Computed values

## F⁻-induced Si–O bond scission in the SiO₂ model cluster Si(OSiH₃)(OH)₂-OSiH₃ in water, 2 additional explicit H₂O, etchant at 1 mol L⁻¹, associative reaction path
DLPNO-CCSD(T)/CBS//B3LYP-D4 plus ωB97M-V/SMD solvation results
remark: this method missed its lab check; the change with temperature is unreliable
log10(k_Eyring/s⁻¹) per bond at 80 °C with 1 mol/L etchant: 3.2

## pure-water hydrolysis of Si-O in Si(CH₂NH₂)(OH)₂-OSiH₃, a cluster model of a low-κ film or a silane monolayer, microsolvated by 3 additional waters, in pure water, associative channel
r2SCAN-D4/SMD//B3LYP-D4 results
remark: this method missed its lab check; the change with temperature is unreliable
lg(k/s⁻¹) per bond from Eyring theory in pure H2O at 160 °C: 5.4

## wet-etch step in which aqueous OH⁻ breaks the Al-N bond of the AlN cluster model Al(OH)F(H₂O)-NHAl(OH)₂(H₂O), 3 more waters included explicitly, 1 mol dm⁻³ etchant, proceeds by hydrolysis
r2SCAN-D4/SMD//B3LYP-D4 results
remark: this method missed its lab check; the change with temperature is unreliable; the metal has fewer neighbors than in many solids, so may react far more easily than its film; the metal may hold too few waters; ωB97M-V's barriers on metals are below measured ones; forms with a further bridge, which can be much lower, were left out
log10(k_Eyring/s⁻¹) per bond at 80 °C with 1 mol/L etchant: 6.4

## aq. HO₂⁻ oxidation of SiH₂(SiH₃)-SiH₃ (Si-Si bond, Si cluster model), with 1 more explicit water and 1 M etchant, oxidation over multiple steps
PBE0-D3(BJ)/SMD//B3LYP-D4 results
remark: this method missed its lab check; the change with temperature is unreliable; with so few waters the barrier may be far off
log10(k_Eyring/s⁻¹) per bond at 80 °C with 1 mol/L etchant: 7.0

## wet-etch step in which aqueous NH₂O⁻ breaks the Si-Ge bond of the SiGe cluster model SiH₂(GeH₃)-GeH₃, 3 additional explicit H₂O, etchant at 1 mol L⁻¹, associative reaction path
ωB97M-V/C-PCM//B3LYP-D4 results
remark: this method missed its lab check; the change with temperature is unreliable; ωB97M-V's barriers for Ge and SiGe are far above those from measured etch rates
log10(k_Eyring/s⁻¹) per bond at 80 °C with 1 mol/L etchant: 6.6

## the aqueous cleavage of the Ga-O bond of GaF2(H2O)-OGa(OH)2(H2O) (a cluster model of Ga2O3) by acid hydrolysis with H3O⁺, 3 further explicit waters, etchant at 1 mol/L, hydrolysis
PBE0-D3(BJ)/SMD//B3LYP-D4 results
remark: this method missed its lab check; the change with temperature is unreliable; the metal has fewer neighbors than in many solids, so may react far more easily than its film; the metal may hold too few waters; ωB97M-V's barriers on metals are below measured ones; forms with a further bridge, which can be much lower, were left out
log10(k_Eyring/s⁻¹) per bond at 80 °C with 1 mol/L etchant: 6.3

## aqueous H₂O₂/F⁻ oxidation of the Si-C bond in Si(OH)F₂-CH₃ (a SiCOH low-k cluster model), stepwise oxidation mechanism, with 3 additional explicit waters, etchant as a preformed complex at 1 M
DLPNO-CCSD(T)/CBS//B3LYP-D4 plus ωB97M-V/SMD solvation results
remark: this method missed its lab check; the change with temperature is unreliable
log10 k (Eyring, per bond, k in s⁻¹, 80 °C, 1 M preassociated etchant): -6.5

## aqueous-phase scission of the gallium–phosphorus bond in Ga(OH)₂(H₂O)-PH₂ (a molecular model for GaP) by H₃PO₄, explicit solvation by 6 further H2O, 1 mol dm⁻³ etchant, mechanism in which the metal first coordinates the new ligand
r2SCAN-D4/SMD//B3LYP-D4 results
remark: this method missed its lab check; the change with temperature is unreliable; the metal has fewer neighbors than in many solids, so may react far more easily than its film; the metal may hold too few waters; ωB97M-V's barriers on metals are below measured ones
log10(k_Eyring/s⁻¹) per bond at 80 °C with 1 mol/L etchant: 4.9
log10(k_Eyring/s⁻¹) per bond at 160 °C with 1 mol/L etchant: 6.3

## the aqueous cleavage of the Ge-Si bond of GeH2-Si on an edge of a ten-atom cage cut from silicon and capped with H, as on a (100) face, with Si elsewhere (a cluster model of SiGe) by HF2⁻, 3 further explicit waters, etchant at 1 mol/L, direct path with no adduct
PBE0-D3(BJ)/SMD//B3LYP-D4 results
remark: this method missed its lab check; the change with temperature is unreliable; ωB97M-V's barriers for Ge and SiGe are far above those from measured etch rates
log10(k_Eyring/s⁻¹) per bond at 80 °C with 1 mol/L etchant: -13.0

## wet-etch step in which aqueous OH⁻ breaks the Si-O bond of the SiO₂ cluster model Si(OSiH₃)F₂-OSiH₃, 4 additional explicit H₂O, etchant at 1 mol L⁻¹, associative reaction path
ωB97M-V/C-PCM//B3LYP-D4 results
remark: this method missed its lab check; the change with temperature is unreliable
log10(k_Eyring/s⁻¹) per bond at 80 °C with 1 mol/L etchant: 3.1

## F⁻-induced Si–O bond scission in the SiO₂ model cluster Si(OH)₂F-OSi(OH)₃ in water, 2 additional explicit H₂O, etchant at 1 mol L⁻¹, associative reaction path
ωB97M-V/C-PCM//B3LYP-D4 results
remark: this method missed its lab check; the change with temperature is unreliable
log10(k_Eyring/s⁻¹) per bond at 80 °C with 1 mol/L etchant: 3.8

## the aqueous cleavage of the Si-O bond of Si(OH)3-OSiH3 (a cluster model of SiO2) by H3PO4, 1 further explicit water, etchant at 1 mol/L, associative path
PBE0-D3(BJ)/SMD//B3LYP-D4 results
remark: this method missed its lab check; the change with temperature is unreliable
log10(k_Eyring/s⁻¹) per bond at 80 °C with 1 mol/L etchant: 0.5
log10(k_Eyring/s⁻¹) per bond at 160 °C with 1 mol/L etchant: 0.7